First-principles data

Compound & Space group & Case & Method & Remark & Initial-state O 1s binding-energy shift from the perfect crystal (one atom 1.7 Å from the defect's centre, the lower in value of 2 sorts there) [eV] & Initial-state O 1s binding-energy shift from the perfect crystal (one atom 1.7 Å from the defect's centre, the higher in value of 2 sorts there) [eV] & Initial-state O 1s binding-energy shift from the perfect crystal (one atom 2.4 Å from the defect's centre) [eV] & Initial-state O 1s binding-energy shift from the perfect crystal (one atom 2.6 Å from the defect's centre) [eV] & Initial-state O 1s binding-energy shift from the perfect crystal (one atom 2.9 Å from the defect's centre) [eV] & Initial-state O 1s binding-energy shift from the perfect crystal (one atom 3.0 Å from the defect's centre) [eV] \\
\hline
monoclinic HfO2 & P21/c & Lu on Hf's site next to interstitial Cu, charge -2 & DFT-r2SCAN & such values missed their lab check & -0.50 & -0.09 & -0.55 & -0.49 & -0.45 & -0.22 \\